First-principles data

| formula | method | remark | result |
|---|---|---|---|
| amorphous Sn13.8Ga13In10.4O62.8 | r2SCAN+rVV10 | a learned potential made the glass; this method failed its lab check; its conductivities tend to be low | harmonic Allen-Feldman heat conductivity at 300 K 0.800 W/mK; thermal diffusivity D at T = 300 K 0.319 mm²/s |
| amorphous Si93Ta7 oxide | a learned potential | - | density ρ 2.555 g/cm³; number density of atoms 65.429 atoms/nm³; mean coordination number (CN) of cations 4.070 |
| amorphous ZrNbTa (atomic ratio Zr:Nb:Ta = 50:29:21) | r²SCAN | a learned potential made the glass | density ρ 8.822 g/cm³; average atomic coordination 12.624; average distance between bonded atoms 3.113 angstrom; formation energy per atom (E_form) 0.175 eV per atom |
| amorphous B54C46 at 1.868 g/cm³ | r2SCAN+rVV10 | a learned potential made the glass | modulus of elasticity 186.212 GPa; average atomic coordination 3.790; average distance between bonded atoms 1.623 angstrom; formation energy per atom (E_form) 0.406 eV per atom; P -4.078 GPa |